[DFT (PBEsol)] Sr7In3O2 (strontium indium oxide) [Cmmm, #65]: shear modulus = 27 GPa, Young's modulus = 65 GPa
[DFT (r2SCAN)] Au2S (gold sulfide) [Pn-3m, #224]: shear modulus = 5 GPa, Young's modulus = 14 GPa